DFT results

PBEsol on HSE06 geometries gives the Sc-Ca pair (Sc_Ga–Ca_Ga) in wurtzite gallium nitride (charge 0, spin 1/2, about C1 symmetry, nucleus: Ga with 4 N at 1.92 to 1.96 Å, 1.96 Å from the atom with the most spin, the higher in isotropic coupling's size of 2 such) (remark: the isotropic part lacks core polarization) an isotropic ⁶⁹Ga hyperfine coupling a of -56.7 MHz and an axial ⁶⁹Ga hyperfine coupling b (A∥ = a + 2b) of 2.35 MHz.